Computed values

1. Ni in Fm-3m, cubic, Cd impurity on the (111) surface, substitutional Cd in the Ni edge row of a close-packed step (type B, triangular microfacet), Cd–Cd spacing 7.3 Å along the step, unreconstructed vicinal (332) with 11.3 Å terraces: r²SCAN+rVV10 on rescaled PBEsol geometries local magnetic moment on Cd 0.0 μB
2. amorphous indium gallium zinc oxide with an atomic ratio of In:Ga:Zn = 1:1:2, O atom (neighbours Zn at 1.92 Å (which has 4 O), Zn at 1.97 Å (4 O), Zn at 2.01 Å (4 O), In at 2.29 Å (6 O)), pristine, quenched model 6: HSE06 ΔSCF on r²SCAN geometries (remark: not checked against measurements; a learned potential made the glass) O 1s XPS binding energy shift vs. the mean over O atoms in the defect-free film -0.15 eV
3. interstitial H near the interface of amorphous HfO2 on amorphous SiO2, 0.5 Å into the amorphous SiO2 from interface 2, bonded to 1 O at charge +1, bonded to 1 Si at charge -1, Fermi level at the VBM of amorphous HfO2, against H2 molecules: HISS (remark: one site in one model; not checked against measurements) defect formation energy in charge state +1 -4.11 eV, defect formation energy in charge state -1 5.18 eV
4. the aqueous cleavage of the Si-C bond of Si(OH)3-CH3 (a cluster model of a low-k organosilicate) by F⁻ with NH4⁺, 3 further explicit waters, etchant at 1 mol/L, its parts already together, an alternative to the lowest path found, dissociative path: LC-ωPBE-D3(BJ)/SMD//B3LYP-D4 (remark: this method missed its lab check; rough, as a constrained structure stands in for a saddle) effective activation Gibbs energy at 25 °C (maximum rise above the lowest preceding minimum, reactants included) 200.4 kJ mol⁻¹
5. gas-phase dissociation CuCp(NH3) → CuCp + NH3: ωB97M-V//ωB97X-D3(BJ) (remark: not checked against measurements) BDE at 0 K 1.41 eV
6. Cl impurity at the fcc-Cu Σ13(320)[001] STGB, one impurity atom per 0.69 nm²: r2SCAN (remark: only its sign was checked against measurements) free-surface minus interface segregation energy per solute atom (Rice-Wang, negative = embrittling), with the most stable site on either fracture surface -3.16 eV, change in the Griffith work of interfacial separation due to the solute (most stable site on either fracture surface) -0.73 J m-2
7. dried a-SiO2 substrate with strained Si exposed at the surface and free OH at 1.4 groups/nm², reaction MoOCl4 → MoOCl3* + Cl*, at a gas pressure of 10 Pa, in a 1.45 nm² simulation cell: transition-state theory on ωB97M-V//r²SCAN+rVV10 (remark: r2SCAN+rVV10 missed its lab check on sticking probabilities; a higher saddle may lie on the way; an upper limit; no saddle was found; one patch of a glass that a learned potential made; the slab has a lower form) log10 of the reaction probability per impingement at T = 250 °C 0.0
8. pristine Mo(110) compared with an amorphous Si3N4 surface carrying 4.3 NH2 and 4.3 NH groups per nm², initial uptake of MoCl5 after the inhibitor pyrrole (100 Pa; a layer with a one-molecule gap in each cell wherever it stays), gas-phase precursor at a pressure of 10 Pa: transition-state theory on rev-vdW-DF2//r²SCAN+rVV10 (no better than guessing on published processes) (remark: this method missed its lab check on sticking probabilities; first steps on ideal surfaces, not a film's selectivity; one patch of a glass that a learned potential made; the slab has a lower form; this approach missed its lab check on selectivity; uptake on Mo(110) is rough; uptake on Si3N4 is rough) log10(R_Mo(110)/R_Si3N4) for uptake at 250 °C 0.0, log10(R_Mo(110)/R_Si3N4) for uptake at 400 °C 0.5